Computed values

the LaBC(100) surface (I4mm) (6.0 Å thick) was studied in DFT (r2SCAN), where its theoretical bandgap equals 0.00 eV.
Within MACE-MPA-0 (machine-learned potential), Ta3SiGe5 (C2) is found to have an incompressibility of 194 GPa.